Computed values

carbon (C) in Fd3̄m, #227, interstitial Na at the 30° Shockley partial, Burgers vector 1/6⟨112⟩, line along ⟨110⟩, glide plane (111), core structure: glide set, with its core atoms paired along the line, one defect per 10.1 Å of line
functional: r2SCAN meta-GGA
remark: not checked against measurements
transition level above the bulk valence band (+1/0, at the core): 2.81 eV
transition level above the bulk valence band (0/-1, at the core): 3.74 eV
transition level above the bulk valence band (+1/0, in the bulk): 3.20 eV
transition level above the bulk valence band (0/-1, in the bulk): 3.87 eV

carborundum (SiC) in P6₃mc, #186, Ni on Si's site at the Si core of the basal 90° Shockley partial, 4H polytype, Burgers vector 1/3⟨1-100⟩, line along ⟨11-20⟩, glide plane (0001), core structure: glide set, with the single-period reconstruction, one defect per 12.3 Å of line
functional: r2SCAN meta-GGA
remark: not checked against measurements
transition level above the bulk valence band (+2/+1, at the core): 0.57 eV
transition level above the bulk valence band (+1/0, at the core): 0.82 eV
transition level above the bulk valence band (0/-1, at the core): 1.24 eV
transition level above the bulk valence band (+1/0, in the bulk): 0.33 eV
transition level above the bulk valence band (0/-1, in the bulk): 0.77 eV
transition level above the bulk valence band (-1/-2, in the bulk): 2.13 eV

boron monoarsenide (BAs) in F4̄3m, #216, Cd on B's site at the As core of the 30° Shockley partial, Burgers vector 1/6⟨112⟩, line along ⟨110⟩, glide plane (111), core structure: glide set, with its core atoms paired along the line, one defect per 13.5 Å of line
functional: HSE06 on r2SCAN geometries
remark: not checked against measurements; includes the potential of a charged line, which depends on the cell
transition level above the bulk valence band (0/-1, at the core): 0.28 eV

elemental silicon (Si) in Fd3̄m, #227, Cd on Si's site at the Frank partial of interstitial type, Burgers vector 1/3⟨111⟩, line along ⟨110⟩, fault plane (111), core structure: 5/7 ring, with every atom fourfold, one defect per 15.4 Å of line
functional: r2SCAN meta-GGA
remark: not checked against measurements
transition level above the bulk valence band (+1/0, in the bulk): 0.07 eV
transition level above the bulk valence band (0/-1, in the bulk): 0.30 eV
transition level above the bulk valence band (-1/-2, in the bulk): 0.63 eV

indium monophosphide (InP) in F4̄3m, #216, Cu on In's site at the In core of the perfect 60° dislocation, Burgers vector 1/2⟨110⟩, line along ⟨110⟩, glide plane (111), core structure: glide set, with a 5/7 ring and a single period, one defect per 16.7 Å of line
functional: r2SCAN meta-GGA
remark: not checked against measurements
transition level above the bulk valence band (0/-2, at the core): 0.69 eV
transition level above the bulk valence band (0/-1, in the bulk): 0.20 eV
transition level above the bulk valence band (-1/-2, in the bulk): 0.51 eV